Computed values

Q: What does HSE03+SOC give for the (110) surface of BaCa2Au2 [Cmc21] (8.3 Å film)?
A: The work function is 2.55 eV.